Computed values

r²SCAN run on CaPd2Ge2 in I4/mmm, -1.5% biaxial strain in the (001) plane finished: out-of-plane strain ε_⊥ for the (001) orientation = 1.660 %
PET-OMat-S (machine-learned potential) run on Ge2SeSn2Te3 in Cm, no. 8, +1.6% uniaxial strain along [001], other dimensions held finished: strain energy = 1.002 meV per atom, stress along the uniaxial loading direction (positive for tension) = 0.676 GPa
PBE+D3(BJ) run on Rb5PH2 in P4/mmm finished: heat of formation = -0.12 eV per atom
PBEsol run on AlGa2O6Sc in R3, no. 146, -2% biaxial strain in the (0001) plane finished: out-of-plane strain ε_⊥ for the (0001) orientation = 1.574 %
LDA run on CsI6RbTe in F-43m, no. 216, +1.5% uniaxial strain along [001] finished: strain energy = 0.408 meV per atom, stress along the uniaxial loading direction (positive for tension) = 0.216 GPa
PBEsol run on AsGa8P7 in R3, no. 146, -2% biaxial strain in the (0001) plane finished: strain energy = 8.860 meV per atom, average in-plane stress (tensile positive) = -3.756 GPa
PBE run on Pd3Rb2S4 in Fmmm, no. 69 finished: atomic volume = 25.9 A^3/atom
SevenNet-0 (machine-learned potential) run on GeSi in Cm, no. 8, +2.4% biaxial strain in the (001) plane finished: atomic volume = 22.5 A^3/atom
PBEsol run on Al4CuRu in P2_1/m, no. 11, +1.5% uniaxial strain along [001] finished: maximum distance from Al to its first-shell neighbors = 3.117 Å
PBEsol run on CdF4Sr in P4/nmm, no. 129 (remark: without LO-TO splitting) finished: highest-frequency Γ mode without LO–TO splitting = 386 1/cm
PBEsol run on AlGa2InS6 in R3, no. 146 finished: reciprocal of the direction-averaged inverse hole effective mass = 0.608 m_0
LDA run on Te2Zr in P-3m1, no. 164, +3% biaxial strain in the (0001) plane, other dimensions held (remark: without LO-TO splitting) finished: highest-frequency Γ mode without LO–TO splitting = 209 1/cm
PBE0@PBE run on HfO5W in Pmn2_1, no. 31, at 2.5 GPa finished: calculated VBM–CBM gap = 3.18 eV
PBE run on Ge3V in Pm-3n, no. 223 finished: near-Fermi-level density of states (DOS, window half-width ≈ 0.2 eV) = 0.566 states/eV per atom, spin polarization around the Fermi energy = -34.66 %, largest on-site spin moment = 1.453 Bohr magnetons
PBEsol run on Al2Cd in P-3m1, no. 164 finished: atomic volume = 18.1 A^3/atom
PET-OMAD-S (machine-learned potential) run on CN3Ti2Zr2 in R3m, no. 160 (remark: without LO-TO splitting) finished: highest-frequency Γ mode without LO–TO splitting = 639 1/cm